First-principles data

- cubic Rb2AuRhF6 [Fm-3m], constrained to the Rb2AgRhF6 lattice: DFT-HSE06 computed E_gap 2.74 eV
- triclinic C6H8O4 [P1], pressure: 4 GPa: GW (G0W0@HSE06) computed E_gap 6.52 eV
- orthorhombic C2H6Br5SeTa [Cmc2_1], pressure: 1 GPa: RS-DDH computed E_gap 3.54 eV
- monoclinic SrLaAgZn [Cm]: r2SCAN+SOC computed E_gap 0.00 eV
- rhombohedral C [R-3m], [0001] axis strained uniaxially by +1%: HSE12s computed E_gap 0.00 eV [observed: unstrained C (diamond, Fd-3m): band gap 5.48 eV (CVD)]
- monoclinic MgCdGe2As4 [C2], I-4-type ordering: DFT (LDA) (remark: doubtful: the gap is so narrow that the bands may be crossed or inverted) computed E_gap 0.14 eV
- orthorhombic Ta5Ru [Cmmm], [010]–[100] shear strain: +3%: GAM computed E_gap 0.00 eV
- hexagonal AuBiO2 [P6_3/mmc]: TASK computed E_gap 1.38 eV
- orthorhombic Sn3Mg2Se2Te3 [Immm], (001)-plane biaxial strain: -0.75%: DFT-HSE06 computed E_gap 0.56 eV
- tetragonal TiZnPb2 [P4/mmm]: optB86b-vdW computed E_gap 0.00 eV
- trigonal V4Se7S [P3m1], ferromagnetic (0001) planes stacked antiferromagnetically: HSE06+D3(BJ) computed E_gap 0.00 eV
- BeZnSeTe [Pmm2], -1% biaxial strain in the (010) plane: DD-r2SCANH+SOC computed E_gap 2.46 eV
- tetragonal Lu3O4I [P4/mmm], constrained to the Lu3O4At lattice: DFT-HSE06 computed E_gap 2.75 eV
- tetragonal Sc2AuTl [P4/mmm]: HISS+SOC computed E_gap 0.00 eV
- monoclinic AsPTe3 [C2/m]: B3PW91 (remark: doubtful) computed E_gap 0.74 eV
- rhombohedral SnSi3O6 [R3], R3 ordered phase, 50% dissimilar pairs: DFT-HSE06 computed E_gap 1.82 eV